Within LAK on r2SCAN geometries, an O atom (bonded to 1 In, 2 Ga and 1 Zn at 1.89 to 2.24 Å) in InGaZnO4 in a low-density amorphous state at 5.53 g/cm³ (quenched, defect-free, sample ID 8) (remark: such values missed their lab check; a learned potential made the glass) is found to have a quadrupole coupling C_Q of ¹⁷O of -3.18 MHz.